Calculated properties

Compound  Space group  Theory  Pressure derivative of the highest mode frequency [cm-1/GPa]  Grüneisen parameter γi of the highest-wavenumber mode  γ_min for phonon modes with ω ≥ 50 cm-1  Modulus of volume elasticity [GPa]  lab value
3R-TaSe2  #160  r²SCAN+rVV10  1.3  0.18  0.18  36  TaSe2 (phase not stated): bulk modulus = 44 GPa
TeSO4  Ima2  DFT-r2SCAN  7.0  0.21  -0.02  29  -
Lu-Ni-Pb compound LuNiPb  #189  DFT-r2SCAN  4.2  2.34  1.2  97  -
VO(OH)2  C2/c  r²SCAN+U+rVV10  -48.4  -1.21  -1.71  77  -